Computed values

Formula & Symmetry & System & Theory & Closest silicon–fluorine distance, charge state +2 [Å] & Distance of the Si atom from the lattice site, charge +2 [Å] & Closest silicon–fluorine distance, charge state 0 [Å] & Distance of the Si atom from the lattice site, charge 0 [Å] \\
\hline
rutile magnesium difluoride & P4$_2$/mnm & Si on the Mg site (Si$_{\mathrm{Mg}}$) & DD-RSH-CAM & 1.68 & 0.00 & 2.08 & 0.02 \\